- SrCoZr2N4 (Cmcm): DFT-r2SCAN V$_{zz}$(Sr) -4.69 ×10²¹ V/m², asymmetry parameter of the electric field gradient at Sr 0.07, Sr quadrupolar coupling magnitude 34.6 MHz, highest nuclear quadrupole resonance frequency of strontium 5.76 MHz, V$_{zz}$(Co) 3.13 ×10²¹ V/m², asymmetry parameter of the electric field gradient at Co 0.93
- barium dioxide (C2/c): DFT-r2SCAN effective mass of holes in the b direction 1.6 m0, effective mass of holes at 36° to the bc-plane normal 2.0 m0, m$_h$* (36° from c) 25 m0